Simulation summary

- Ni(CO)3 adspecies on the Si termination of NiSi2(111): rev-vdW-DF2 (remark: this method missed its lab check) ΔEf [Ni(s), CH4(g), H2O(g), H2(g) reference] 5.14 eV